DFT results

With WC, we obtain for ordered Mg0.25Hg0.75S in I-42m (remark: doubtful: it includes the strain energy of another functional's geometry) an E_f of -0.51 eV per atom.
Calculations on ordered Zn0.75Cd0.25Se0.25S0.5Te0.25 in Cm with DFT-r2SCAN yield an E_f of -0.79 eV per atom.
Calculations on CaAlSb (calcium aluminum antimonide) in I4/mmm with DFT-PBEsol yield an E_f of -0.51 eV per atom.
Calculations on ZrReSi in P-62m with MACE-MPA-0 (machine-learned potential) yield an E_f of -0.76 eV per atom.
Calculations on Mg3ZnO4 in I-42m with DFT-PBEsol yield an E_f of -2.38 eV per atom.
Calculations on Na3AuC4N4 in R3c with DFT-PBEsol yield an E_f of -0.03 eV per atom.
With DFT-PBEsol, we obtain for intermetallic TaPtCuZn in F-43m an E_f of -0.31 eV per atom.
With SevenNet-0 (machine-learned potential), we obtain for HfZr3Pd6Ag2 in I4mm an E_f of -0.60 eV per atom.
Calculations on intermetallic PdRh3 in P4/mmm with PET-OMat-S (machine-learned potential) yield an E_f of 0.04 eV per atom.
Calculations on Ti3Pt3Pb2Si (titanium platinum lead silicide) in P3m1 with DFT-PBEsol yield an E_f of -0.64 eV per atom.
Calculations on Mg2Y2Ag3Au in I4mm with DFT-PBEsol yield an E_f of -0.40 eV per atom.
Calculations on BaPbSe3 (barium lead selenide) in C2/m with r2SCAN-L yield an E_f of -1.02 eV per atom.
Calculations on ordered K0.5Na0.5O3At in R3 with LAK (remark: doubtful: it includes the strain energy of another functional's geometry) yield an E_f of -1.18 eV per atom.
Calculations on Ba2ScAsO6 in Fm-3m with DFT-PBEsol yield an E_f of -2.69 eV per atom.
Calculations on HfV3P2 in I4mm with DFT (LDA) (remark: doubtful: it includes the strain energy of another functional's geometry) yield an E_f of -0.91 eV per atom.
Calculations on intermetallic Nb2MoPt in Fm-3m with LAK yield an E_f of -0.24 eV per atom.
With DFT-r2SCAN, we obtain for MgLa2VO6 in R-3 an E_f of -3.34 eV per atom.
With DFT (LDA), we obtain for HfTaS3Se in P3m1 an E_f of -1.31 eV per atom.
Calculations on intermetallic YCoNi3Sn in P2/m with DFT-HSE06 (remark: doubtful: a missing or small moment may come from starting with too little spin, or none) yield an E_f of -0.18 eV per atom.
Calculations on intermetallic WMo2Pt in P4_2/mmc with DFT (LDA) (remark: doubtful: it includes the strain energy of another functional's geometry) yield an E_f of -0.09 eV per atom.
With SCAN, we obtain for Si3Al5 in Cmmm an E_f of 0.19 eV per atom.
Calculations on LaHf2Zn in P4/mmm with DFT-HSE06 (remark: doubtful: it includes the strain energy of another functional's geometry) yield an E_f of 0.11 eV per atom.
Calculations on NaIr3B (sodium iridium boride) in P6/mmm with DFT-r2SCAN yield an E_f of -0.02 eV per atom.
Calculations on intermetallic RhIn in P2_13 with DFT-PBEsol yield an E_f of -0.31 eV per atom.